Ir13Al12Si16 in Pm-3m | DFT (PBEsol) | shear modulus: 69 GPa | Young's modulus: 183 GPa